According to LAK on r²SCAN geometries, an O atom (neighbours Ga at 1.83 Å (which has 4 O), Ga at 1.92 Å (3 O), Ga at 1.94 Å (4 O); 2.78 Å from the defect) at an O vacancy holding one H (charge 0; as H on metal; the missing O was bonded to 3 Ga; nearest metals Ga at 1.8 Å, Ga at 1.9 Å, Ga at 2.1 Å, Ga at 3.1 Å and Ga at 3.3 Å) in Ga2O3 in the amorphous state (remark: not checked against measurements; a learned potential made the glass; this form is never the stable one in HSE06) has an isotropic ¹⁷O hyperfine coupling of -41.9 MHz, a principal ¹⁷O hyperfine value (smallest in size) of -34.5 MHz, a principal ¹⁷O hyperfine value (middle in size) of -34.7 MHz and a principal ¹⁷O hyperfine value (largest in size) of -56.4 MHz. According to r²SCAN+rVV10, interstitial H at the coincidence interface of B20 CoSi(001) with two sheets of graphene (one solute per 0.77 nm² of interface, 4:15 surface-cell match, rotation angle 15°, graphene under 0.8% and -3% in-plane strain) (remark: the same calculation in r2SCAN missed its lab check; an idealized interface, with no sites tried inside the graphene; may not be fully relaxed; the host has moments that may be an artifact; the interface was relaxed in a higher electronic state) has a Rice-Wang change in the work of separation per solute atom (negative if embrittling) (solute on the graphene fracture surface) of 1.70 eV and a change in the work of separation per area (solute on the graphene fracture surface) of 0.36 J/m². According to BEEF-vdW + harmonic transition-state theory on rescaled rev-vdW-DF2 geometries and vibrations, inward diffusion of H at the Ru/Si-terminated CsCl-type RuSi(110) surface (1.4 hydrogen atoms nm⁻², surface to subsurface (depth ≤ 2.15 Å), most stable site in each region, no quantum tunneling) (remark: not checked against measurements) has a log10 of the rate constant in s⁻¹ (200 °C) of 1.0, a log10 of the rate constant in s⁻¹ (300 °C) of 3.2 and a log10 of the rate constant in s⁻¹ (400 °C) of 4.7. At the scalar-relativistic LDA level, an isolated pair of neutral K and Zn atoms (lowest electronic state found, head-on collision, by centre-of-mass energy) (remark: not checked against measurements) shows a distance of closest approach (at 1000 eV) of 0.512 Å and a distance of closest approach (at 3000 eV) of 0.3421 Å.